First-principles data

[r2SCAN] PtB (platinum monoboride) in P4/nmm, #129: crystallographic density Dx = 14.64 g cm⁻³, energy above the lowest-energy combination of other phases = 73 meV per atom, E_coh = 6.08 eV/atom, density of states at the Fermi level = 0.41 per eV per atom [measured: PtB (hexagonal, P63/mmc): density 17.25 g/cm³ (theoretical density)]
[r2SCAN] YAu9 in P4/m: α_sol (flat surface) = 33 %, LSPR quality factor −ε′/ε″ (λ = 633 nm) = 0.75, spectral reflectance at 633 nm = 67 %, daylight transmittance at a film thickness of 10 nm = 32 %
[an optimally tuned hybrid (PBE-based)] P₂O₃ (phosphorus(III) oxide) in Fdd2, #43: calculated Eg^dir − Eg (optimally tuned hybrid) = 0.00 eV, tuned SR EXX fraction = 43.0 %, second central moment of the Wannier function used in the tuning procedure = 2.71 Å²
[r2SCAN] WNbTlO₆ in Imma, #74: high-frequency dielectric constant ε∞ = 5.64, wavenumber of the lowest optical phonon at the Γ point = -171 cm-1, wavenumber of the highest vibrational mode at the Brillouin zone center with TO–LO splitting = 961 cm-1